Crystal & Symmetry & Theory & Result \\
\hline
CaCdSi2P4 & I-4 & r²SCAN & volume 21.9 Å³ per atom \\
PS$_2$ & P2$_1$, No. 4 & AMSET without the carriers' screening of phonons (r2SCAN's bands fitted to HSE06's, with spin-orbit coupling) & mobility of holes at 600 K by AMSET 6 cm²/(V s); peak power factor with holes at 600 K by AMSET 3.6 μW/(cm K²); Seebeck coefficient with 10¹⁹ holes per cm³ at 600 K by AMSET 456 μV/K; peak figure of merit with holes at 600 K for an assumed lattice 0.20; mobility of holes at 600 K by AMSET along the second-best axis 7 cm²/(V s); rate at which polar phonons scatter holes in the pure crystal at 600 K 142.3 per ps \\
CaMgAl4 & F-43m & r²SCAN & formation energy -0.16 eV per atom \\
Al$_3$RuHf$_2$ & P6$_3$/mmc, No. 194 & GGA-PBEsol & bulk modulus 153 GPa \\
cubic Laves phase Mo$_2$Hf(331) & - & r²SCAN & surface energy 3.01 J/m² \\
SnZn$_3$K$_2$P$_4$ & Cm, No. 8 & r2SCAN+rVV10 & volume 22.6 Å³ per atom \\
HfMgN$_2$ & R-3m, No. 166 & r²SCAN & net magnetic moment 0.00 μB per atom \\
Mo$_2$Tl$_3$LiO$_8$(10-10) & P6$_3$mc, No. 186 & r²SCAN & ionization potential 6.14 eV \\
ordered Mg$_{0.8}$Zn$_{0.2}$Se & R3m, No. 160 & r²SCAN & lattice thermal conductivity in its best direction at 300 K by the Boltzmann equation in r2SCAN 15.53 W/(m K) \\
Na$_3$BP$_2$ & P2$_1$/c, No. 14 & HSE & lattice thermal conductivity in its best direction at 300 K by the Boltzmann equation in HSE06 1.12 W/(m K) \\
CuGa2AsS2 & I-4m2 & r²SCAN & formation energy -0.59 eV per atom \\
In$_2$RhGd & Cmcm, No. 63 & r²SCAN & largest atomic moment 7.11 μB; magnetisation 0.99 T; size of the spin polarisation at Fermi level 15 %; lead of parallel spins over the best other order 13 meV per magnetic atom \\